Computed values

## AlB2-type titanium diboride (space group P6/mmm), Br<sub>B</sub> defect, 1 in 16
GGA-PBEsol results
electronic density of states near the Fermi level (within about 0.4 eV): 0.352 states/eV per atom

## NbMo<sub>2</sub>CrN<sub>4</sub> (space group P3m1), B<sub>N</sub> defect (next to 6 Mo), 1 in 16
HSE12 results
remark: doubtful: the cells may differ in a second way, such as a distortion that only some of them made, so their differences needn't come from the stated change
electronic density of states near the Fermi level (within about 0.4 eV): 0.317 states/eV per atom